{"formula": "low-density amorphous InGaZnO4 (5.53 g/cm³)", "case": "O atom (bonded to 1 In, 1 Ga and 1 Zn; 3.64 Å from the defect) at an O vacancy (charge 0; the missing O was bonded to 3 In; nearest metals In at 1.8 Å, In at 2.3 Å, In at 2.3 Å, Ga at 3.6 Å and Zn at 3.6 Å)", "xc": "r²SCAN", "remark": "not checked against measurements; a learned potential made the glass; with the core hole its sign may differ", "O 1s BE shift (initial state only) vs. mean O BE of the defect-free film [eV]": 0.02, "initial-state contribution to the O 1s binding energy shift, referenced to the same atom with no defect present [eV]": 0.00}